Simulation summary

crystal & space group & method & result \\
\hline
Ca3UP4 (calcium uranium phosphide) & P2/c & r2SCAN shifted to the HSE06 gap+SOC & long-wavelength refractive index 3.28; high-frequency dielectric constant 10.8; optical constant n at 589 nm 3.74; Δn (long-wavelength limit) 0.285; Δn(589 nm) 0.272; direct-transition absorption onset at α = 1 × 10⁴ cm⁻¹ 1.46 eV \\
C$_{13}$H$_{13}$ClN$_{4}$O$_{6}$ & P$\bar{1}$ & r2SCAN+rVV10 & E$_{hull}$ 518 meV/atom; atomization energy per atom 4.65 eV atom⁻¹; density 1.65 g/cm^3 \\
Mg$_{2}$TiPd$_{3}$ & Cmmm & DFT-r2SCAN & bare plasma frequency ω$_{pl}$ 4.50 eV; rms electron group velocity at E$_{F}$ 4.44 ×10⁵ m/s; bulk resistivity × electron mean free path 11.4 ×10⁻¹⁶ Ω m²; minimum plasma frequency 4.24 eV; highest plasma frequency ω$_{p}$ in any direction 4.63 eV; ρλ along the most favorable axis 10.6 ×10⁻¹⁶ Ω m² \\
Ru$_{6}$Al$_{5}$Si & Cmmm & DFT-r2SCAN & bare plasma frequency ω$_{pl}$ 6.58 eV; rms electron group velocity at E$_{F}$ 5.55 ×10⁵ m/s; bulk resistivity × electron mean free path 7.21 ×10⁻¹⁶ Ω m²; minimum plasma frequency 5.95 eV; highest plasma frequency ω$_{p}$ in any direction 6.97 eV; ρλ along the most favorable axis 6.54 ×10⁻¹⁶ Ω m² \\
SbXe$_{2}$F$_{9}$ & Cc & r2SCAN+rVV10 & zz component of the Sb electric-field-gradient tensor in its principal axis system -1.75 ×10²¹ V/m²; EFG asymmetry parameter η at the Sb site 0.73; absolute value of eQV_zz/h at the antimony nucleus 22.9 MHz; frequency of the uppermost Sb NQR line 6.34 MHz \\
Sc$_{2}$Mn$_{3}$RhSi$_{4}$ & P$\bar{4}$m2 & DFT-r2SCAN & real part of the dielectric function at 633 nm 2.4; dielectric loss factor ε″ at 633 nm wavelength 20 \\
Na5TlSe4 & P21/m & r2SCAN+rVV10 & volume 26.0 Å3/atom \\
Fe$_{3}$Co$_{5}$ & R$\bar{3}$m & DFT-r2SCAN & average QTAIM atomic volume of Fe 10.8 Å3; average QTAIM atomic volume of Co 11.6 Å3 \\
K2PtI2Br4 & I4/mmm & r2SCAN+rVV10 & occupation n_3p per K atom 6.0; VBM-referenced center of mass of the occupied K 3p partial DOS -12.87 eV; occupation n_5d per Pt atom 8.4; VBM-referenced center of mass of the occupied Pt 5d partial DOS -3.64 eV; occupation n_5p per I atom 5.3; VBM-referenced center of mass of the occupied I 5p partial DOS -1.51 eV \\
Na$_{3}$BaSr$_{2}$Sb$_{3}$ & Amm2 & r2SCAN+rVV10 & elastic modulus c$_{44}$ 20.2 GPa; elastic modulus c$_{55}$ 25.8 GPa; elastic modulus c$_{66}$ 28.0 GPa \\
Mg$_{3}$PdAg$_{2}$ & P$\bar{3}$m1 & DFT-r2SCAN & R(450 nm) 70 %; R(550 nm) 63 %; R(633 nm) 76 %; R(650 nm) 79 % \\
Sc$_{3}$P$_{2}$ & Pnma & DFT-r2SCAN & bare plasma frequency ω$_{pl}$ 1.94 eV; rms electron group velocity at E$_{F}$ 2.32 ×10⁵ m/s; bulk resistivity × electron mean free path 31.6 ×10⁻¹⁶ Ω m²; minimum plasma frequency 1.37 eV; highest plasma frequency ω$_{p}$ in any direction 2.73 eV; ρλ along the most favorable axis 16.6 ×10⁻¹⁶ Ω m² \\
Hf$_{2}$Ni$_{2}$Al & P4/mbm & DFT-r2SCAN & elastic modulus c$_{11}$ 231 GPa; elastic modulus c$_{12}$ 117 GPa; elastic modulus c$_{13}$ 123 GPa; elastic modulus c$_{33}$ 221 GPa; elastic modulus c$_{44}$ 87.1 GPa; elastic modulus c$_{66}$ 78.7 GPa \\
W$_{3}$Co$_{20}$B$_{6}$ & Fm$\bar{3}$m & DFT-r2SCAN & magnetization M 0.70 Bohr magnetons per atom \\
Ta$_{5}$Te$_{8}$ & C2/m & r2SCAN+rVV10 & Ta 5d partial density of states at the Fermi level per eV per Ta atom 0.73; Te 5s partial density of states at the Fermi level per eV per Te atom 0.005; Te 5p partial density of states at the Fermi level per eV per Te atom 0.12 \\
Ba$_{4}$Zn$_{3}$F$_{14}$ & P$\bar{6}$2m & DFT-r2SCAN & slope of E$_{g}$ versus pressure 35.2 meV/GPa; computed bandgap volume deformation potential α$_{V}$ -2.47 eV; computed a$_{V}$ (lowest direct gap) -2.55 eV; K 70.4 GPa \\
ZrRhPd & Cm & DFT-r2SCAN & small-sphere absorption in water over the 400–700 nm range 10 μm²/μm³; small-sphere absorption in water over the 700–1350 nm range 4.3 μm²/μm³ \\
C$_{8}$H$_{11}$FN$_{6}$O$_{7}$ & Cc & r2SCAN+rVV10 shifted to the HSE06 gap & index of refraction at 589 nm along a principal axis tilted 21° from a 1.47; refractive index (589 nm, 42° from c) 1.96; n (E ∥ b, λ = 589 nm) 1.97 \\
Sr$_{2}$GeO$_{4}$ & I4/mmm & DFT-r2SCAN & zz component of the Sr electric-field-gradient tensor in its principal axis system -2.07 ×10²¹ V/m²; EFG asymmetry parameter η at the Sr site 0.00; absolute value of eQV_zz/h at the strontium nucleus 15.3 MHz; frequency of the uppermost Sr NQR line 2.55 MHz; zz component of the Ge electric-field-gradient tensor in its principal axis system -7.51 ×10²¹ V/m²; EFG asymmetry parameter η at the Ge site 0.00 \\
Tl2MnCl2F2 & I4/mmm & r2SCAN+U+rVV10 & electron effective mass m$_{n}$* (density of states) 1.1 m₀; effective density of states in the conduction band at room temperature 3e+19 per cm³; energy difference from the first conduction band to the next with the same spin 0.17 eV; hole effective mass m$_{h}$* 0.82 m₀; effective hole mass for density of states calculations 1.7 m₀; 300 K effective density of valence-band states N$_{V}$ 5.7e+19 per cm³ \\
Cr2RhWO8 & Cmmm & r2SCAN+U & abs(m$_{spin}$) on Cr (SOC) 2.27 μ_B; abs(m$_{spin}$) on Rh (SOC) 0.29 μ_B \\
ScHf$_{3}$As$_{4}$ & I4/mmm & DFT-r2SCAN & wavelength of the dip in reflectivity 670 nm; reflectivity at the bottom of the spectral dip 34 % \\
MnTi2S4 & R3m & DFT-r2SCAN & electronic DOS at the Fermi energy 0.27 per eV per atom \\
Mg$_{2}$ZnO$_{3}$ & Cc & DFT-HSE06 & computed VBM–CBM gap 4.16 eV \\